{"formula": "HfO2 on Si(001)", "case": "O atom (bonded to 1 Si at 1.59 Å and 1 Hf at 2.08 Å with an angle of 143°; 3.4 Å from the defect's centre; 1.0 Å into the amorphous HfO2 from the interface) at a Si dangling bond (backed by two Si and one O) with P in place of the Si (charge -2; 0.4 Å into the Si from the interface) in a stack", "xc": "r2SCAN ΔSCF on HSE06 geometries", "remark": "atoms' shifts narrowly missed their lab check; one small model of the interface; includes a wider rearrangement of the stack", "oxygen 1s binding energy minus its average over the interior of the amorphous HfO2 lacking the defect [eV]": -0.88}
{"formula": "the aqueous cleavage of the Si-H bond of SiH(GeH3)2-H (a cluster model of SiGe) by NH2O⁻", "case": "3 further explicit waters, etchant at 1 mol/L, associative path", "xc": "LC-ωPBE-D3(BJ)/SMD//B3LYP-D4", "remark": "this method missed its lab check", "activation free energy at 25 °C (largest rise from the reactants or any earlier minimum) [kJ mol⁻¹]": 78.7, "log10 of the Eyring rate constant per bond (s⁻¹) at 25 °C and 1 M etchant": -1.0}
{"formula": "single quintuple layer of AlInSe3 in the α-In2Se3 type with Se-Al-Se-In-Se atomic sheets from the bottom", "case": "the polar form is the one with its fourfold metal below, in a form that is polar, but stacked as AbBaC, on the polar form's lattice", "xc": "PBEsol", "remark": "not checked against measurements", "energy relative to the polar phase [meV per 5-atom cell]": -2.35}
{"formula": "ordered Hf0.5Zr0.5O2", "sg": "Pc", "case": "Hf-site Sb, polar orthorhombic phase, Hf and Zr in alternate (001) planes, charge 0, spin 1/2, about C1 symmetry, nucleus: Hf with 7 O at 2.06 to 2.26 Å, 3.69 Å from the atom with the most spin", "xc": "r2SCAN on HSE06 geometries", "remark": "this charge is never the stable one", "integrated spin magnetization in the atom's Voronoi volume [electrons]": 0.005}
{"formula": "Ir(111), with a quarter layer of O in fcc hollows (2×2)", "case": "surface Ir atom (bonded to 9 Ir, and to I of the adsorbate; 1.2 Å below the adsorbate-free surface's top heavy atom; one of 3 alike) beside intact adsorbed TiI4, coverage 0.98 per nm²", "xc": "PBEsol ΔSCF on r2SCAN+rVV10 geometries", "remark": "its lab check passed, but had no case like this; at best metastable, as a reacted form is lower; a bond of the surface opens", "Ir 4f7/2 core-level binding energy relative to E_F (calibrated against one experimental peak) [eV]": 60.29, "Ir 4f7/2 CLS relative to the substrate component [eV]": -0.51}
{"formula": "one fluorine atom on free-standing monolayer hexagonal BN with a six-atom pore (one missing hexagon)", "case": "at the transition state for passing through", "xc": "RPBE-D3(0) on r2SCAN+rVV10 geometries", "remark": "the top is no saddle, but the path's highest minimum", "total spin moment M_s [μ_B]": 1}
{"formula": "S adsorbed on clean Cu(100), coverage 15.8 nm⁻²", "case": "1.01 nm² cell", "xc": "r2SCAN+rVV10", "remark": "a rebuilt layer, which a real surface needn't reach", "number of severed backbonds in the slab cell": 76}
{"formula": "α-quartz SiO2", "sg": "P3221", "case": "interstitial B, net spin 1 μB at charge +2 and 0 μB at charge +1, in a metastable form at charge +1", "xc": "DD-r2SCAN", "remark": "one charge is never the lowest (negative U); such values missed their lab check", "E(q = +2, R_eq of q = +1) − E(q = +2, R_eq of q = +2) [eV]": 3.39, "E(q = +1, R_eq of q = +2) − E(q = +1, R_eq of q = +1) [eV]": 2.49}